When the silyl-transfer reaction GaF$_3$ + Si$_2$H$_6$ → Ga(SiH$_3$)F$_2$ + SiH$_3$F in the gas phase is calculated with ωB97X-D3(BJ), the reaction entropy at 298 K and 1 bar is 23.6 J/(mol K) and the zero-point contribution to the reaction enthalpy is 3.2 kJ/mol.